r2SCAN+rVV10//rev-vdW-DF2 predicts that the reaction Mo(acac)* → Mo(CH3C(O)CC(CH3)O)* + H* on Mo(110) (acac: acetylacetonate) (remark: this method puts whole depositions too far uphill) has a reaction energy (each species adsorbed separately) of -0.40 eV.
r2SCAN+rVV10 gives SiMe3Cl adsorbed on amorphous SiO2 with 4.1 F per nm² (molecularly adsorbed at 0.69 per nm²) (remark: not checked against measurements; one small patch, and a learned potential made the glass; the surface is metastable, as it has a lower form) an adsorption energy (negative if bound) of -0.53 eV.
DFT-PBEsol predicts that Ir in Fm-3m (in shear on (111) along [11-2], other stresses relaxed) (remark: the same calculation in r2SCAN missed its lab check; in r2SCAN an instability sets in before the peak) has an ideal shear strength (first peak of the true stress) of 20.7 GPa.
RPBE//rev-vdW-DF2 gives the reaction Ru(CH3)Cp(CO)* → RuCp(CO)* + CH3* on Ru(0001) (remark: the top lies below the separated reactants or products) an activation barrier from the adsorbed reactant of -0.02 eV.
DD-r2SCAN predicts that Zr_Ge in tetragonal GeO2 (ground-state configuration in each charge state) (remark: not checked against measurements) has a lowest principal value of the elastic dipole (positive if it expands the crystal) (charge 0) of 12.7 eV, a middle principal value of the elastic dipole (positive if it expands the crystal) (charge 0) of 21.7 eV and a highest principal value of the elastic dipole (positive if it expands the crystal) (charge 0) of 25.4 eV.
DFT-r2SCAN gives an extra N atom in amorphous TiSi (in one cell, at the highest saddle of the easiest endless path, with nearby atoms Si 1.77, Ti 2.00, Ti 2.04, Ti 2.16, Ti 2.34 Å away) (remark: a learned potential made the glass) a Bader charge of N of -1.93 e, a rough partial volume of N of 4.8 Å³ and a largest displacement of a host atom (one of Si) of 0.60 Å.
DFT-PBEsol gives anatase TiO2 with 1 Mg for Ti and 1 O vacancy in 16 formula units (lowest arrangement found, stress-free, space group Pm, the ideal anatase cell's axes a ≤ b) (remark: the same calculation in r2SCAN+rVV10 missed its lab check; the cell is polar, so this may be a frozen ferroelectric's response) a soft-mode frequency along a of 194 cm-1, a soft-mode frequency along b of 121 cm-1, a soft-mode frequency along c of 310 cm-1, a soft-mode share of the ionic permittivity along a of 0.13, a soft-mode share of the ionic permittivity along b of 0.22 and a soft-mode share of the ionic permittivity along c of 0.32.
r2SCAN+rVV10//rev-vdW-DF2 gives PH3 on Cu(111) (remark: the same calculation in rev-vdW-DF2 missed its lab check) an adsorption energy (negative if bound) of -1.00 eV.
scalar-relativistic r2SCAN gives the calcium–cadmium neutral-atom pair in isolation (lowest-energy electronic solution found) an energy of the next electron configuration found above the lowest (1.6 Å apart) of 0.26 eV, an energy of the next electron configuration found above the lowest (1.8 Å apart) of 0.01 eV, an energy of the next electron configuration found above the lowest (2 Å apart) of 0.28 eV, an energy of the next electron configuration found above the lowest (2.2 Å apart) of 0.47 eV, an energy of the next electron configuration found above the lowest (2.4 Å apart) of 0.22 eV and an energy of the next electron configuration found above the lowest (2.6 Å apart) of 0.04 eV.
DD-r2SCAN predicts that the Sn_Ga–V_N complex in gallium nitride GaN (net spin moment: 1 μB for charge +1, 0 μB for charge 0) (remark: a lower electronic state was found; such values missed their lab check) has a vertical emission energy if radiative (electron capture at charge +1) of 0.08 eV, a vertical photoionization energy (electron release from charge 0) of 1.61 eV, a vertical emission energy if radiative (hole capture at charge 0) of 2.08 eV and a vertical photoionization energy (hole release from charge +1) of 3.61 eV.
HSE06 on r2SCAN+rVV10 geometries predicts that Lu-substituted GaN in the layered hexagonal phase, kept flat, with Lu at 16.7% cation-site occupancy (lattice-matched in plane to wurtzite (0001), biaxially strained by -1%, one SQS supercell (Ga40Lu8N48)) (remark: this method missed its lab check) has a calculated band gap (counting any defect levels) of 3.05 eV.
PBEsol on HSE06 geometries gives the Ge_Si–N_Si complex in Si (charge 0, spin 1/2, about C3v symmetry, nucleus: Si with 4 Si at 2.35 to 2.36 Å, 7.8 Å from the atom with the most spin, mean of 3 alike) (remark: sensitive to the k-mesh) a net spin on the atom (in its Voronoi cell) of 0.005 electrons.
HSE06 on r2SCAN geometries predicts that 4H-SiC (P63mc) with N on 1.56% of the Si sites (7.6×10²⁰ cm⁻³) (periodic array of neutral dopants, site beside 4 C (quasi-cubic), at the undoped r2SCAN lattice, site symmetry m, no spin-orbit coupling) (remark: not checked against measurements; another form is close in energy, and other methods may prefer it; one dopant per cell can't show mixed charge states) has a number of free carriers per dopant in the host's bands of 0.00.
harmonic transition-state theory on r2SCAN+rVV10//rev-vdW-DF2 gives AlF* → Al* + F* on Rh(211) (remark: the same calculation in rev-vdW-DF2 missed its lab check on barriers; the slab's lower magnetic state isn't used) a log10 of the forward rate constant in s⁻¹ (200 °C) of -6.4, a log10 of the forward rate constant in s⁻¹ (300 °C) of -3.1, a log10 of the forward rate constant in s⁻¹ (400 °C) of -0.8, a log10 of the backward rate constant in s⁻¹ (300 °C, per site at unit coverages) of 8.1 and a log10 of the reaction probability per collision from the gas (300 °C) of 0.0.
rev-vdW-DF2 gives gaseous W(C3H5N)(MeCN)Cl4 (C3H5N has SMILES C=CC[N-2]) (from the crystal with space group P21, 2 formula units per primitive cell, an ordered model of a disordered crystal) (remark: a free molecule has an imaginary mode) a dipole moment of 4.09 D, a mean W-Cl bond length of 2.341 Å and a mean W-N bond length of 2.025 Å.
PBEsol + Boltzmann transport gives CsCl-type NiAl(110) with one adsorbed Ti atom per cell (93 Å² surface cell) (remark: the same calculation in r2SCAN missed its lab check on pure metals) a diffuseness 1 - p of electron scattering (share of drift momentum lost, 0 if specular) of 0.555, an added resistivity times thickness per surface of a thick film (averaged over current directions) of 7.64 μΩ cm nm, an added resistivity times thickness per surface of a thick film (current along [001]) of 6.37 μΩ cm nm, an added resistivity times thickness per surface of a thick film (current along [1-10]) of 8.90 μΩ cm nm, a diffuse-scattering cross-section per defect of 33.7 Å² and a rise in resistivity times thickness over the clean surface's, scaled to one defect per nm² of 4.64 μΩ cm nm.